Calculated properties

| Crystal | Symmetry | Functional | Result |
|---|---|---|---|
| ScHfAl | P63/mmc | DFT (r2SCAN) | ε_2 at 0.5 eV excluding the intraband (Drude) term 73; ε_2 at 0.75 eV excluding the intraband (Drude) term 34; ε_2 at 1 eV excluding the intraband (Drude) term 23; ε_2 at 1.25 eV excluding the intraband (Drude) term 27; ε_2 at 1.5 eV excluding the intraband (Drude) term 27; ε_2 at 2 eV excluding the intraband (Drude) term 14 |
| NbCo9Al2 | P4/mmm | DFT (r2SCAN) | ε_2 at 3 eV excluding the intraband (Drude) term 18; ε_2 at 5 eV excluding the intraband (Drude) term 6.8 |
| TbWC2 | Pnma | DFT (r2SCAN) | ε_2 at 0.5 eV excluding the intraband (Drude) term 54; ε_2 at 0.75 eV excluding the intraband (Drude) term 38; ε_2 at 1 eV excluding the intraband (Drude) term 22; ε_2 at 1.25 eV excluding the intraband (Drude) term 12; ε_2 at 1.5 eV excluding the intraband (Drude) term 13; ε_2 at 2 eV excluding the intraband (Drude) term 18 |
| SrCuAlGe2 | I-4m2 | DFT (r2SCAN) | ε_2 at 0.5 eV excluding the intraband (Drude) term 22; ε_2 at 0.75 eV excluding the intraband (Drude) term 17; ε_2 at 1 eV excluding the intraband (Drude) term 17; ε_2 at 1.25 eV excluding the intraband (Drude) term 17; ε_2 at 1.5 eV excluding the intraband (Drude) term 20; ε_2 at 2 eV excluding the intraband (Drude) term 19 |
| La3NiSn7 | Amm2 | DFT (r2SCAN) | ε_2 at 0.5 eV excluding the intraband (Drude) term 77; ε_2 at 0.75 eV excluding the intraband (Drude) term 51; ε_2 at 1 eV excluding the intraband (Drude) term 43; ε_2 at 1.25 eV excluding the intraband (Drude) term 36; ε_2 at 1.5 eV excluding the intraband (Drude) term 28; ε_2 at 2 eV excluding the intraband (Drude) term 21 |
| CoPtSn4 | R-3m | DFT (r2SCAN) | ε_2 at 3 eV excluding the intraband (Drude) term 19; ε_2 at 5 eV excluding the intraband (Drude) term 9.1 |
| Zr9Mo4Si | P6_3/mmc | DFT (r2SCAN) | ε_2 at 3 eV excluding the intraband (Drude) term 19; ε_2 at 5 eV excluding the intraband (Drude) term 10 |
| Ru2ZnB | Cmcm | DFT (r2SCAN) | ε_2 at 3 eV excluding the intraband (Drude) term 17; ε_2 at 5 eV excluding the intraband (Drude) term 9.5 |
| Sr2Mg6Ge3 | P-62m | DFT (r2SCAN) | ε_2 at 3 eV excluding the intraband (Drude) term 18; ε_2 at 5 eV excluding the intraband (Drude) term 3.9 |
| AgZnSb | C2/m | DFT (r2SCAN) | ε_2 at 0.5 eV excluding the intraband (Drude) term 13; ε_2 at 0.75 eV excluding the intraband (Drude) term 13; ε_2 at 1 eV excluding the intraband (Drude) term 14; ε_2 at 1.25 eV excluding the intraband (Drude) term 13; ε_2 at 1.5 eV excluding the intraband (Drude) term 13; ε_2 at 2 eV excluding the intraband (Drude) term 21 |
| ZrRhIr2 | P4/mmm | DFT (r2SCAN) | ε_2 at 3 eV excluding the intraband (Drude) term 23; ε_2 at 5 eV excluding the intraband (Drude) term 13 |
| YZn2Ge2 | Cmcm | DFT (r2SCAN) | ε_2 at 0.5 eV excluding the intraband (Drude) term 59; ε_2 at 0.75 eV excluding the intraband (Drude) term 43; ε_2 at 1 eV excluding the intraband (Drude) term 28; ε_2 at 1.25 eV excluding the intraband (Drude) term 27; ε_2 at 1.5 eV excluding the intraband (Drude) term 23; ε_2 at 2 eV excluding the intraband (Drude) term 26 |